At the revTPSS level, NiAs-type magnesium telluride(11-20) surface (8.4 Å slab) shows a computed band gap of 2.04 eV. In the lab, bulk MgTe (zincblende, F-43m) shows a band gap of 3.4 eV (direct, low temperature).

According to LDA, In substituting for Al in ReAl12 (space group Im-3) (8.33% In) has a density of states within about 0.4 eV of the Fermi level of 0.252 states/eV per atom.